DFT (LDA) gives HfFeGe [P-62m] (remark: doubtful) a near-EF spin polarization of -5.26 % and a maximum site-projected spin moment of 0.212 μB.